Simulation summary

- bare Cu(111), reaction HfCp(NMe2)3 → Hf(C5H5)(NMe2)2* + NMe2* (HfCp(NMe2)3 = (cyclopentadienyl)tris(dimethylamido)hafnium) at a full inhibitor layer of diethyl sulfide (bound by Et2S → C4H9S* + ½ H2; 2.7 per nm²), 1.48 nm² cell: rev-vdW-DF2//r²SCAN+rVV10 (remark: not checked against measurements; the inhibitors move aside, over an unknown barrier) transition-state level, with the zero of energy at the separated reactants 1.98 eV, reaction barrier from the adsorbed state 2.63 eV, change in transition-state energy due to the inhibitor (inhibited − uninhibited, most favorable site on each) 2.17 eV, adsorbed-product state energy with respect to the isolated reactants 1.76 eV
- SiI2 adsorbed on RhSi(011) (MnP type, b < a < c setting) with Si termination: RPBE//rev-vdW-DF2 (remark: the same calculation in rev-vdW-DF2 missed its lab check; some starts fell apart, so it may be short-lived) adsorption energy, with more negative values meaning stronger binding -1.94 eV, energy of formation from HI(g), SiH4(g) and H2(g) -1.97 eV
- extra Ag atom at an interstitial site near the amorphous HfO2/amorphous In3GaZn2O8 interface, 0.5 Å into the amorphous In3GaZn2O8 from interface 2, bonded to 4 O at charge +3, bonded to 3 O + 1 Zn at charge +1, Fermi level at the VBM of amorphous In3GaZn2O8, against fcc Ag: HSE06 (remark: one site in one model; includes a wider rearrangement of the stack; a hybrid's energy for a metal is a doubtful reference; not checked against measurements) defect formation energy in charge state +3 -1.98 eV, defect formation energy in charge state +2 -1.24 eV, defect formation energy in charge state +1 -0.34 eV
- rutile TiO2 with 1 Ti replaced by Zr in a supercell of 8 formula units, P1 structure, (110) film constrained to the IrO2 lattice: r²SCAN+rVV10 (remark: not checked against measurements; for one orientation of the dopants) fractional contribution of oxygen to the valence band edge 1, fraction of Ti character at the bottom of the conduction band 0.94, fraction of O character at the bottom of the conduction band 0.06
- bond scission in a free ZrCl3(NSi2H6) molecule to form ZrCl3 and NSi2H6: B2GP-PLYP-D3(BJ)//ωB97X-D3(BJ) (remark: not checked against measurements) bond dissociation energy D_0 4.87 eV
- surface step CH3CHC(O)CCHCHC* + O* → CH3CC(O)CCHCHC* + OH* on the (111) face of iridium: harmonic transition-state theory on RPBE//rev-vdW-DF2 base-10 logarithm of the per-site forward rate constant in s⁻¹ at 200 °C and unit coverages 2.1, base-10 logarithm of the per-site forward rate constant in s⁻¹ at 300 °C and unit coverages 4.1, base-10 logarithm of the per-site forward rate constant in s⁻¹ at 400 °C and unit coverages 5.5, log10 of the reverse rate coefficient in s⁻¹ per surface site at 300 °C, for unit coverages of the reacting species 4.7
- aqueous [Pb(OH)(H2O)4]⁺, roughly square pyramidal, singlet: B3LYP-D4/C-PCM with no outer waters Pb–OH bond length 2.225 Å, length of the shortest Pb–OH₂ bond 2.615 Å, max. lead–water bond length r(Pb–Ow) 2.786 Å
- a-In-Ga-O (cation ratio In:Ga = 3:1), O atom (bonded to 3 In and 1 Ga; 2.72 Å from the defect) at interstitial H (charge -1; as H on metal; nearest metals In at 1.7 Å, Ga at 2.3 Å, In at 3.0 Å, Ga at 3.2 Å and Ga at 3.2 Å): LAK on r²SCAN geometries (remark: such values missed their lab check; a learned potential made the glass; the structure isn't a minimum in HSE06; usually not the lowest form at this charge; includes a lasting rearrangement of the glass) oxygen-17 quadrupolar coupling C_Q -2.23 MHz
- a (111) superlattice of perovskite SrTiO3 and LaScO3, 2 and 2 cation planes in turn, stress-free: r²SCAN+rVV10 (remark: not checked against measurements) energy with respect to 0.5 SrTiO3 + 0.5 LaScO3 in their perovskite phases 38.6 meV per formula unit
- amorphous SiO2 with 4.1 OH per nm², reaction Mo(CO)6 → Mo(CO)5* + CO at a full inhibitor layer of (dimethylamino)trimethylsilane (bound by SiMe3(NMe2) + H* → SiC3H9* + C2H7N; 2.8 per nm²), less one molecule per cell,, 1.45 nm² cell: HSE06-D3(BJ)//r²SCAN+rVV10 (remark: not checked against measurements; one patch of a glass that a learned potential made; the slab has a lower form) transition-state level, with the zero of energy at the separated reactants 0.74 eV, reaction barrier from the adsorbed state 1.43 eV, change in transition-state energy due to the inhibitor (inhibited − uninhibited, most favorable site on each) 0.49 eV, adsorbed-product state energy with respect to the isolated reactants 0.48 eV, overall energy change of reaction from isolated reactants to isolated products 0.67 eV
- sandwich of non-crystalline HfO2 between TiN(001) slabs (oxygen content raised by 5.2 atoms per nm²), O atom (bonded to 3 Hf at 2.03 to 2.23 Å; 2.6 Å from the defect's centre; 4.5 Å into the amorphous HfO2 from the electrode's outer plane) at an O vacancy (4.2 Å into the amorphous HfO2 from the electrode's outer plane) in a stack: PBEsol ΔSCF on r²SCAN geometries (remark: atoms' shifts narrowly missed their lab check; one small model of the interface; the stack has a lower, rebuilt form; includes a wider rearrangement of the stack; atoms move off their sites; the defect has rebonded away from its first site; the oxide's binding energies are probably too high) O 1s BE (vs. EF, calibrated to one measured line) 530.60 eV
- 4H-SiC(0001) surface with each topmost Si atom terminated by one H atom, etch step (*C)3SiH + H2O(g) → (*C)2SiH(OH) + *CH (H2O breaking the Si-C back bond), simulation cell of 0.98 nm²: r²SCAN+rVV10 (remark: on the hexagonally stacked one of this polytype's two terraces) μ⊥(products adsorbed) − μ⊥(initial surface) per cell, positive toward the vacuum 0.21 e Å